First-principles data

Co2NbMg, film with its surfaces parallel to the (110) planes, approx. thickness 11 Å, Ag instead of the outermost Mg | HSEsol | workfunction 4.76 eV